Simulation summary

With HSE06 hybrid DFT, we obtain for missing O atom with N added, near the boundary of amorphous HfO₂ on amorphous In₂O₃ (6.5 Å deep in a-In₂O₃, measured from interface 1) (remark: one site in one model; a lower structure may be missing; includes a wider rearrangement of the stack; not checked against measurements) a passivation reaction energy (negative if exothermic) exchanging atoms with N2 molecules (Fermi level at mid-gap of amorphous In2O3) of -1.79 eV and a passivation reaction energy (negative if exothermic) from NH3, releasing 3/2 H2 (Fermi level at mid-gap of amorphous In2O3) of -0.67 eV.
With r2SCAN meta-GGA, we obtain for missing O atom with N added, near the boundary of amorphous Al₂O₃ on amorphous InGaZnO₄ (0.7 Å deep in a-InGaZnO₄, measured from interface 2) (remark: one site in one model; a lower structure may be missing; not checked against measurements) a passivation reaction energy (negative if exothermic) exchanging atoms with N2 molecules (Fermi level at mid-gap of amorphous InGaZnO4) of 2.07 eV and a passivation reaction energy (negative if exothermic) from NH3, releasing 3/2 H2 (Fermi level at mid-gap of amorphous InGaZnO4) of 3.06 eV.
Calculations on an O vacancy with one extra N atom near the interface between (001)-oriented bixbyite In₂O₃ and an amorphous Al₂O₃ overlayer (2.4 Å from interface 1, on the bixbyite In₂O₃ side) with HISS (remark: one site in one model; not checked against measurements) yield a passivation reaction energy (negative if exothermic) exchanging atoms with N2 molecules (Fermi level at mid-gap of bixbyite In2O3) of 3.16 eV and a passivation reaction energy (negative if exothermic) from NH3, releasing 3/2 H2 (Fermi level at mid-gap of bixbyite In2O3) of 4.38 eV.
Calculations on O vacancy with added N near the amorphous SiO₂/amorphous InGaZnO₄ interface (model 2) (0.4 Å deep in a-SiO₂, measured from interface 1) with HISS (remark: one site in one model; includes a wider rearrangement of the stack; not checked against measurements) yield a passivation reaction energy (negative if exothermic) exchanging atoms with N2 molecules (Fermi level at mid-gap of amorphous InGaZnO4) of 1.40 eV and a passivation reaction energy (negative if exothermic) from NH3, releasing 3/2 H2 (Fermi level at mid-gap of amorphous InGaZnO4) of 2.63 eV.